Computed values

Ti-decorated Σ3(111)/[1-10] coherent twin GB in fcc-Rh, substituting for Rh, 3.2 solute atoms per nm²; r²SCAN; minimum Ti-Rh distance: 2.65 Å; Bader partial charge on the Ti solute: 1.55 e; solute-induced expansion normal to the boundary (relative to the clean boundary): 0.01 Å